Calculated properties

Task: estimate the TASK result for substitutional W on an Ga site near the amorphous Al2O3/amorphous InGa3Zn2O8 interface (depth in a-InGa3Zn2O8 = 0.6 Å, relative to interface 1) (remark: one site in one model; shallow levels aren't counted; includes a wider rearrangement of the stack).
Answer: preferred charge state for a Fermi level at the valence band top of amorphous InGa3Zn2O8 3 e and stable charge q with the Fermi energy at the amorphous InGa3Zn2O8 conduction-band edge 1 e